First-principles data

M'-lutetium orthotantalate (P2/c, #13) by HSE06@PBE => computed minimum direct band gap 6.361 eV
ZrS₂ (zirconium(IV) sulfide) (P2₁/c, #14) by DFT (PBEsol) => computed minimum direct band gap 0.941 eV